Calculated properties

formula, space group, method, result
Sn2AuAgBa, "I-4m2, No. 119", r2SCAN, Ag–Sn nearest-neighbor distance 2.80 angstrom; Au–Sn nearest-neighbor distance 2.80 angstrom; Ba–Sn nearest-neighbor distance 3.73 angstrom
CdPd3, "I4/mmm, No. 139", r2SCAN, real relative permittivity (n² − k²) at 633 nm -8.0; imaginary part of the dielectric function at 633 nm 20